LDA on r2SCAN+rVV10 geometries run on freestanding (011)-oriented monoclinic ZrO₂ (P21/c) thin film with a thickness of 3 cation layers, bare (remark: not checked against measurements) finished: specific surface energy (mean of both faces) = 1.83 J m-2, total energy relative to the bulk m-phase (P21/c) = 1447.5 meV per cation, magnitude of the vacuum-level offset between the two faces = 0.60 eV
HSE06 ΔSCF run on GaN(0001) with an overlayer of Al₂O₃, O atom (bonded to 3 Al at 1.84 to 1.90 Å; 4.2 Å from the defect's centre; 5.3 Å into the amorphous Al2O3 from the interface at the N face (000-1) of GaN) at an O vacancy (charge +2; 4.8 Å into the amorphous Al2O3 from the interface at the Ga face (0001) of GaN) in a stack (remark: atoms' shifts narrowly missed their lab check; one small model of the interface; the glass has partly ordered; includes a wider rearrangement of the stack) finished: E_B − ⟨E_B⟩ for O 1s (average taken inside the amorphous Al₂O₃ without the defect) = 0.23 eV
r2SCAN+rVV10 run on polar orthorhombic (Pca21) HfO2 with Zr on 25% of the cation sites, with the dopants filling adjacent cation planes in turn, normal to the polar phase's c axis, stress-free, Hf24Zr8O64 cell, single domain, axis 1 the long one and 3 along the polarization as counted from fluorite (remark: not checked against measurements) finished: d33 = -2.2 pm/V, d31 = -2.4 pm/V, d32 = -2.1 pm/V, d15 = -2.4 pm/V, d24 = 6.9 pm/V, d33,f (clamped film, along c) = -3.63 pm/V
rev-vdW-DF2 run on the reaction Ru(Me-amd)2* + O* → Ru(CH3NC(CH3)NCH2)(Me-amd)* + OH* on Ru(10-11), Me-amd: N,N'-dimethylacetamidinate finished: C-H bond length in the transition state (breaking bond) = 1.60 angstrom, length of the forming H-O bond in the transition state = 1.09 angstrom, magnitude of the TS imaginary frequency with the slab atoms held fixed = 623 cm-1, Bader charge on the adsorbate in the transition state (net) = -1.41 e, E_ZPE(TS) − E_ZPE(IS) = -0.14 eV
rev-vdW-DF2 run on the reaction SiH2Cl2* → SiHCl2* + H* on Ir(111) (remark: this method missed its lab check; it probably has a faster way to split; no saddle, as the path falls straight to the products; a reactant or product has no intact minimum) finished: top of the proposed energy profile, with the gas-phase reactant as the zero of energy = -1.20 eV
ωB97X-D3(BJ) run on gaseous AlH(OiPr)⁺, singlet, cation of: hydrido(isopropoxo)aluminium finished: net Hirshfeld charge on the Al atom = 1.04 e, Hirshfeld partial charge on the terminal hydrogen bound to the central aluminum = -0.03 e, Hirshfeld (stockholder) charge of the isopropoxy moiety = -0.01 e
DD-PBE0 on HSE06 geometries run on diamond cubic Si in Fd-3m, C on Si's site next to interstitial Co, charge 0, spin 1/2, about C2v symmetry finished: sum of C atomic spin populations = -0.02 electrons, sum of Co atomic spin populations = 0.93 electrons, sum of Si atomic spin populations = 0.09 electrons
PBE0-D3(BJ)//ωB97X-D3(BJ) run on gaseous BaF, name: barium monofluoride (remark: not checked against measurements) finished: IE_v = 4.84 eV, ionization energy (adiabatic) = 4.79 eV, vertical EA = 0.73 eV, adiabatic electron affinity (AEA) = 0.74 eV, vertical photodetachment energy of the anion = 0.77 eV